polar orthorhombic Hf0.5Zr0.5O2 containing Si on 6.25% of cation sites and uncompensated V_O on 3.12% of O sites, unstressed, one Hf15Zr15Si2O62 special quasi-random structure, single-domain, long axis labelled 1, positive 3 along the polarization relative to the fluorite parent phase by DFT (LDA) (remark: not checked against measurements; functionals disagree widely) => effective d33,f of a film clamped by its substrate, along c -3.66 pm/V
ferroelectric orthorhombic (Pca2_1) HfO2 with 1.56% uncompensated oxygen vacancies (per O site), Hf32O63 supercell, -2% biaxial strain in the (111) film plane, monodomain, long axis in direction 1 and fluorite-referenced polarization in direction 3 by r2SCAN+rVV10 (remark: not checked against measurements) => effective d33 of a film clamped by its substrate, along the film normal -2.36 pm/V
polar orthorhombic (Pca21) HfO2 with Si on 6.25% of the cation sites, stress-free, one quasi-random Hf30Si2O64 cell, single domain, axis 1 the long one and 3 along the polarization as counted from fluorite by DFT (LDA) (remark: not checked against measurements) => effective d33,f of a film clamped by its substrate, along c -4.46 pm/V
ZrO2:Ga (Pca2₁, 6.25% cation-site substitution, 1.56% of O sites vacant for charge balance), film orientation (001), biaxial strain -1%, alloy model: one Zr30Ga2O63 SQS, domain state: single, tensor axes: 1 = long axis, 3 = P direction from the fluorite reference by DFT (r2SCAN) (remark: not checked against measurements) => effective d33 of a film clamped by its substrate, along the film normal -1.91 pm/V
wz-AlN with a cation-site Y concentration of 8.33%, (0001) layer biaxially strained by -1%, one quasi-random Al44Y4N48 structure, one polar domain by DFT (r2SCAN) (remark: the same calculation in r2SCAN+rVV10 missed its lab check) => effective d33 of a film clamped by its substrate, along the film normal 4.20 pm/V
ZrO2:Er (Pca2₁, 6.25% cation-site substitution, 1.56% of O sites vacant for charge balance), film orientation (111), biaxial strain -2%, alloy model: one Zr30Er2O63 SQS, domain state: single, tensor axes: 1 = long axis, 3 = P direction from the fluorite reference by DFT (r2SCAN) (remark: not checked against measurements) => effective d33 of a film clamped by its substrate, along the film normal -3.89 pm/V
wurtzite AlN with La on 33.3% of the cation sites, (0001) film at -3% biaxial strain, one quasi-random Al32La16N48 cell, single domain by r2SCAN+rVV10 (remark: this method missed its lab check; functionals disagree widely) => effective d33 of a film clamped by its substrate, along the film normal 1.41 pm/V
polar orthorhombic (Pca21) ZrO2 with Gd on 6.25% of the cation sites and compensating vacancies on 1.56% of the O sites, (001) film at 0% biaxial strain, one quasi-random Zr30Gd2O63 cell, single domain, axis 1 the long one and 3 along the polarization as counted from fluorite by DFT (r2SCAN) (remark: not checked against measurements) => effective d33 of a film clamped by its substrate, along the film normal -2.76 pm/V
Ce-doped polar orthorhombic ZrO2 (Pca2₁) with Ce on 6.25% of cation sites, film orientation (111), biaxial strain -2%, alloy model: one Zr30Ce2O64 SQS, domain state: single, tensor axes: 1 = long axis, 3 = P direction from the fluorite reference by DFT (LDA) (remark: not checked against measurements) => effective d33 of a film clamped by its substrate, along the film normal -4.00 pm/V
Hf0.5Zr0.5O2:Be (Pca2₁, 3.12% cation-site substitution, 1.56% of O sites vacant for charge balance), film orientation (001), biaxial strain +2%, alloy model: one Zr16Hf15BeO63 SQS, domain state: single, tensor axes: 1 = long axis, 3 = P direction from the fluorite reference by DFT (r2SCAN) (remark: not checked against measurements) => effective d33 of a film clamped by its substrate, along the film normal -5.53 pm/V
wurtzite Al0.75Sc0.25N doped with Ti (12.5% of cation sites), charge-compensated by cation vacancies (4.17% of cation sites), fully relaxed, single Al28Sc12Ti6N48 SQS, single domain by DFT (LDA) (remark: the same calculation in r2SCAN+rVV10 missed its lab check; functionals disagree widely) => effective d33,f of a film clamped by its substrate, along c 50.82 pm/V
wz-Al0.75Sc0.25N with a cation-site B concentration of 8.33%, (0001) layer biaxially strained by +3%, one quasi-random Al32Sc12B4N48 structure, one polar domain by DFT-PBEsol (remark: the same calculation in r2SCAN+rVV10 missed its lab check) => effective d33 of a film clamped by its substrate, along the film normal 23.02 pm/V
wz-GaN with a cation-site In concentration of 16.7%, (0001) layer biaxially strained by -1%, one quasi-random Ga40In8N48 structure, one polar domain by DFT (LDA) (remark: the same calculation in r2SCAN+rVV10 missed its lab check) => effective d33 of a film clamped by its substrate, along the film normal 2.02 pm/V
ZrO2:Ca (Pca2₁, 9.38% cation-site substitution, 4.69% of O sites vacant for charge balance), unstressed, one Zr29Ca3O61 special quasi-random structure, single-domain, long axis labelled 1, positive 3 along the polarization relative to the fluorite parent phase by hybrid DFT (HSE06) (remark: not checked against measurements; the polar phase is strongly distorted; functionals disagree widely) => effective d33,f of a film clamped by its substrate, along c 13.57 pm/V
polar orthorhombic (Pca21) HfO2, (001) film at +2% biaxial strain, single domain, axis 1 the long one and 3 along the polarization as counted from fluorite by r2SCAN+rVV10 (remark: not checked against measurements) => effective d33 of a film clamped by its substrate, along the film normal -5.47 pm/V
polar orthorhombic (Pca21) ZrO2 with Y on 6.25% of the cation sites and compensating vacancies on 1.56% of the O sites, (111) film at 0% biaxial strain, one quasi-random Zr30Y2O63 cell, single domain, axis 1 the long one and 3 along the polarization as counted from fluorite by DFT (r2SCAN) (remark: not checked against measurements) => effective d33 of a film clamped by its substrate, along the film normal -1.89 pm/V